With HSE06, we obtain for Ca3MgO4 [#166] a calculated band gap of 5.56 eV.